Calculated properties

F7GaRbSc (Immm, no. 71) by DFT (r2SCAN) (remark: doubtful) -> hole effective mass m_h* harmonically averaged over directions 5.043 m_0
Cu2ZrSe2Te (Imm2) by DFT (r2SCAN) (remark: doubtful) -> hole effective mass m_h* harmonically averaged over directions 0.510 m_0
Al4As3InP2 (Imm2, no. 44), using the InGa4P2As3 cell parameters by DFT (PBEsol) -> hole effective mass m_h* harmonically averaged over directions 0.368 m_0
Cl6CsI (R-3, no. 148), -4.5% equibiaxial strain in (0001) by TASK (remark: doubtful) -> hole effective mass m_h* harmonically averaged over directions 3.134 m_0